{"compound": "hydroxylated monoclinic HfO2(-111), with 2.3 terminal OH and 2.3 bridging OH per nm²", "system": "S atom (bonded to 2 O, and to O of the surface) of intact adsorbed SO2, coverage 0.76 per nm²", "method": "r²SCAN ΔSCF on r²SCAN+rVV10 geometries", "remark": "not checked against measurements", "initial-state component of the S 2p3/2 binding energy shift with respect to S coordinated by 2 O atoms in gaseous SO2 [eV]": -0.05}
{"compound": "α-cristobalite SiO2(101) with 4.9 single silanols per nm²", "system": "band of the Si-O stretch of O bonded to Si and Sn (mixed with the Sn-O stretch of O bonded to Si and Sn; one mode per cell) at the reacting site before the step Sn-O-H* + HfCl4 → Sn-O-HfCl3* + HCl (earlier: SnCl4 binds at O-H and loses Cl as HCl, then H2O replaces the grafted group's Cl with OH, releasing HCl (three times)), 1.6 nm² cell", "method": "rev-vdW-DF2", "remark": "such values missed their lab check in r2SCAN+rVV10", "wave number (harmonic) [cm-1]": 1012}